{"compound": "MnPTe3", "space_group": "C2/m", "system": "-3% (001) biaxial strain", "method": "rev-vdW-DF2", "average volume per atom [Å³/atom]": 25.4}
{"compound": "Pb2FeO3", "space_group": "Immm", "method": "MACE-MPA-0 (machine-learned potential)", "average volume per atom [Å³/atom]": 16.2}
{"compound": "ordered Sb2S1.5Te1.5", "system": "atomically thin sheet", "method": "HSEsol", "calculated minimum direct energy gap [eV]": 1.382}
{"compound": "NiAs-type MgTe", "space_group": "P63/mmc", "system": "+2% biaxial strain in the (10-10) plane", "method": "GW (G₀W₀@PBE)", "calculated band gap [eV]": 1.57, "lab value": "unstrained MgTe (phase not stated): band gap = 3.49 eV"}